{"formula": "NiAgF2", "sg": "R-3m", "case": "(11-20) surface, 4.4 Å film", "xc": "HSE06", "remark": "doubtful: it includes the strain energy of another functional's geometry", "surface energy [J/m2]": 0.7}
{"formula": "Ca3Zn2Si4", "sg": "C2/m", "case": "(001) surface, 16.2 Å film", "xc": "r2SCAN", "mean distance to the nearest neighbour [Å]": 2.600, "distance between the film's outermost nuclei [Å]": 14.29, "shortest distance between two atoms [Å]": 2.354}